1. BaAlGeF in P4/nmm, No. 129: DFT-HSE06 calculated bandgap 0.00 eV
2. Sc3Ti3Ru2Al4 in I4/mmm: vdW-DF-cx N(E) within ~0.4 eV of EF 0.807 states/eV per atom
3. CrFe4Pt in F-43m, No. 216: rVV10 (remark: doubtful) N(E) within ~0.2 eV of EF 0.767 states/eV per atom, degree of spin polarisation around EF -8.02 %, highest spin magnetic moment among all atomic sites 2.582 μB
4. AgCuTl2Se4 in I-42m, No. 121: TPSS calculated bandgap 0.00 eV
5. Si3Ge2Sn in P3m1, No. 156: DFT-PBEsol lowest zone-center optical phonon frequency (negative if imaginary) 36.89 cm⁻¹
6. Co5As in Cmmm, No. 65: DFT-r2SCAN (remark: doubtful: it relaxed to a cell whose proportions differ from the given one's by over 8%) volume per atom 11.5 Å³/atom
7. Cr4IrRh3 in I4/mmm, No. 139: DFT-r2SCAN N(E) within ~0.4 eV of EF 0.966 states/eV per atom, maximum phonon frequency at Γ (simulation cell) 257.8 cm⁻¹
8. IrRh5Si4 in C2/m, No. 12: DFT-r2SCAN volume per atom 13.9 Å³/atom